First-principles data

- La2Y5Ac4ScO18 [P21/c]: r²SCAN (remark: without LO-TO splitting) highest phonon wavenumber at q = 0 (without LO–TO splitting) 622 cm⁻¹
- tetragonal SiSF8 [P-4]: HSE06+D3 magnetic moment 0.00 μB/atom
- W2N3 [P63/mmc]: r²SCAN width of the photon-energy interval showing hyperbolic behaviour 0.00 eV, chroma √(a*² + b*²) 8, lightness L* 65, a* 2, b* component in CIE L*a*b* color space -7, lowest plasma energy E_p over electric-field directions 2.10 eV
- monoclinic Ni4La7SrSe8S8 [Cm]: r²SCAN theoretical density 5.68 g/cm3, cohesive energy of the solid 5.08 eV/atom, total density of states (TDOS) at E_F 0.109 per eV per atom
- Ni4SiB [Pnma], (001) surface, no spin: r²SCAN γ_surf 2.33 J/m^2
- MnCoZn2 [I4/mmm], (001) surface: r²SCAN γ_surf 1.81 J/m^2
- trigonal Bi3CaGe3Sb5O24 [P3]: r²SCAN cell volume per atom 13.0 Å^3/atom
- rhombohedral HfSi2N4 [R-3m]: HSE06+D3 formation energy -1.25 eV/atom